Computed values

When SiCl3CH3(a) → SiCl2CH3(a) + Cl(a) on the Si-terminated (111) face of CoSi2 is calculated with rev-vdW-DF2 (remark: not checked against measurements), the ΔEr (each adsorbed species calculated separately) is -0.64 eV.

When Si incorporated on the O sublattice in ferroelectric TaLiO3 (μi = μi(pure element) for every species) is calculated with rev-vdW-DF2 with HSE06 band edges (remark: an unsure finite-size correction; not checked against measurements), the ΔHf (EF = E_VBM + Eg/2) is 0.57 eV and the defect charge state q (EF at midgap) is 6 e.

We ran r2SCAN on an O atom (bonded to 1 In and 3 Zn; 2.99 Å from the defect) at interstitial H (charge +1; as a hydroxyl; nearest metals In at 2.5 Å, Zn at 2.5 Å, Zn at 2.5 Å, Zn at 2.7 Å and In at 2.8 Å) in amorphous In-Ga-Zn-O (In:Ga:Zn = 1:1:4) (remark: such values missed their lab check; a learned potential made the glass; includes a lasting rearrangement of the glass) and found that its ¹⁷O quadrupole coupling constant (C_Q) is -1.67 MHz and its ηQ is 0.75.

When Ca incorporated on the In sublattice in bixbyite In2O3 (C2 site of the In sublattice, net charge -1, 1x10^20 defects per cm^3, ignoring scattering by free electrons and holes) is calculated with PBEsol (partly with r2SCAN force constants) + T-matrix and Boltzmann transport (remark: the same calculation in r2SCAN missed its lab check on dopants that give free carriers; the defect's scattering is probably a little low), the defect contribution to the mean phonon scattering rate at 0.5 THz is 0.012 ns⁻¹, the defect contribution to the mean phonon scattering rate at 1 THz is 0.16 ns⁻¹, the defect contribution to the mean phonon scattering rate at 1.5 THz is 0.74 ns⁻¹, the defect contribution to the mean phonon scattering rate at 2 THz is 2.3 ns⁻¹, the defect contribution to the mean phonon scattering rate at 3 THz is 8.5 ns⁻¹ and the defect contribution to the mean phonon scattering rate at 4 THz is 31 ns⁻¹.

When a surface Hf atom (bonded to 4 O, and to S of the adsorbate; 0.8 Å below the adsorbate-free surface's top heavy atom) beside reacted H2S (split into SH (on Hf) and H (on O)) on clean monoclinic HfO2(001) surface (adsorbed at an areal density of 0.95/nm²) is calculated with PBEsol ΔSCF on r2SCAN+rVV10 geometries (remark: its lab check passed, but had no case like this; the surface is metastable, as it has a lower form; other products may be lower; less sure for a transition metal in a compound), the Hf 4f7/2 core-level shift with respect to the substrate line is -0.18 eV.

We ran rev-vdW-DF2 on SiH3Cl adsorbed on the Mo (111) facet (remark: some starts fell apart, so it may be short-lived) and found that its shortest Si–Mo bond length between adsorbate and surface is 2.50 Å, its shortest H–Mo bond length between adsorbate and surface is 1.85 Å, its shortest Cl–Mo bond length between adsorbate and surface is 2.58 Å, its r_max(Si–H), adsorbate-internal bonds is 1.79 Å and its Si–Cl bond length in the adsorbate is 2.27 Å.

We ran transition-state theory on PBE0-D3(BJ) on the gas-phase reaction W(OiPr)6 → W(OH)(OiPr)5 + propene (remark: not checked against measurements) and found that its log10 of the first-order rate coefficient at the high-pressure limit, in s⁻¹, at 200 °C is -11.7, its log10 of the first-order rate coefficient at the high-pressure limit, in s⁻¹, at 300 °C is -7.1 and its log10 of the first-order rate coefficient at the high-pressure limit, in s⁻¹, at 400 °C is -3.9.

We ran r2SCAN+rVV10 on the 180° domain wall on (10-10) in wurtzite Al0.574Sc0.213Y0.213N (the zigzag inversion boundary IDB*, one random arrangement of 216 sites) and found that its average aluminum bond length within a domain is 1.928 Å, its average scandium bond length within a domain is 2.104 Å, its average yttrium bond length within a domain is 2.267 Å, its mean bond length dav of Al in the domain-wall layer is 1.923 Å, its mean bond length dav of Sc in the domain-wall layer is 2.110 Å and its mean bond length dav of Y in the domain-wall layer is 2.248 Å.

When the O self-interstitial in A-La2O3 (charge +1, spin 1/2, about Ci symmetry, nucleus: La with 7 O at 2.29 to 2.73 Å, 2.6 Å from the atom with the most spin, mean of 2 alike) is calculated with PBEsol on HSE06 geometries (remark: this charge is never the stable one; the isotropic part lacks core polarization), the A_iso(¹³⁹La) is -5.01 MHz and the anisotropic ¹³⁹La hyperfine coupling constant b (A∥ = a + 2b) is 3.75 MHz.

When an Al-site vacancy in sapphire (Al2O3) (charge -2, spin 1/2, about C1 symmetry, nucleus: O with 4 Al at 1.84 to 1.98 Å, 2.62 Å from the atom with the most spin) is calculated with PBEsol on HSE06 geometries, the isotropic part of the ¹⁷O hyperfine tensor is 0.44 MHz, the ¹⁷O axial hyperfine parameter b with A∥ = a + 2b is -3.39 MHz, the CQ(¹⁷O) is 1.93 MHz and the spin-up minus spin-down electron count in the atom's Voronoi cell is 0.019 electrons.

When gaseous MoCl4I (name: tetrachloroiodomolybdenum) is calculated with binary-encounter-Bethe (BEB) theory on Hartree-Fock orbitals with an ωB97M-V threshold (remark: not checked against measurements; its ionization threshold is unsure; Hartree-Fock's electronic state may differ from DFT's), the total ionization cross section at an incident electron energy of 10 eV is 0.0764 Å², the total ionization cross section at an incident electron energy of 12 eV is 0.520 Å², the total ionization cross section at an incident electron energy of 15 eV is 2.77 Å², the total ionization cross section at an incident electron energy of 20 eV is 7.90 Å², the total ionization cross section at an incident electron energy of 30 eV is 14.5 Å² and the total ionization cross section at an incident electron energy of 50 eV is 19.5 Å².

When the elementary step Al(C2H5)2Cl* → Al(C2H5)Cl* + C2H5* on Al3Sc(111) with mixed Al/Sc termination is calculated with optB88-vdW//rev-vdW-DF2 (remark: the same calculation in rev-vdW-DF2 missed its lab check), the barrier height from the adsorbed reactant to the transition state is 0.56 eV and the ETS relative to the gas-phase reactant is -1.20 eV.

When the loss of one F atom from adsorbed BF2 to the Ru(0001) surface, leaving BF* and F* is calculated with RPBE//rev-vdW-DF2, the barrier height from the adsorbed reactant to the transition state is 0.76 eV.

When antisite As on the Ga sublattice in zinc-blende GaAs (F-43m, No. 216) (spin-polarized, total moment 1 μB at charge state +1 and 0 μB at charge state 0) is calculated with HSE06 (remark: this level is far from its measurements; such barriers missed their lab check, and real ones can be far lower), the classical electron capture barrier at charge +1 from the configuration coordinate diagram is 0.31 eV, the Marcus barrier for electron capture in charge state +1 is 0.31 eV, the hole capture barrier Eb (classical, CCD, initial charge state q = 0) is 1.38 eV and the Marcus-theory energy barrier to hole capture, initial charge 0 is 1.09 eV.

We ran HSE06 on an O vacancy near the o-Hf0.5Zr0.5O2(100)/a-SiO2 interface (within a-SiO2, 3.3 Å beyond interface 2, first shell of 2 Si) (remark: one site in one model; this method missed its lab check; includes rebonding) and found that its offset ΔQ of the potential energy minima in the configuration coordinate diagram, +2/0 is 13.4 amu^½ Å.

We ran HSE06 on r2SCAN+rVV10 geometries on perovskite SrTiO3 with 1 Ba for Sr in 4 formula units ((001) film at +2% biaxial strain, space group Pmm2) (remark: not checked against measurements; functionals give different space groups; for one orientation of the dopants) and found that its calculated energy band gap is 3.7 eV.